Crystal; Space group; System; Functional; Remark; Result
Ca3YHf2As6(010) slab; C2/m; 5.9 Å film; DFT-PBEsol; -; vacuum work function 4.43 eV
Sc3Pd2; R-3; Lu atom occupying a Sc lattice site (LuSc) (10-fold site), 1 in 18; r2SCAN-L; doubtful: it includes the strain energy of another functional's geometry; ΔE_sub 0.00 eV
LiSc2NbN4; Fmm2; C atom occupying a N lattice site (CN) (next to 1 Li, 1 Nb and 4 Sc), 1 in 16; DFT-r2SCAN; -; ΔE_sub 4.15 eV
TiS3; P2_1/m; Ga atom occupying a Ti lattice site (GaTi), 1 in 8; rVV10; doubtful; "total spin magnetic moment of the cell 0.340 μ_B; maximum spin magnetic moment on a single atom 0.042 μ_B"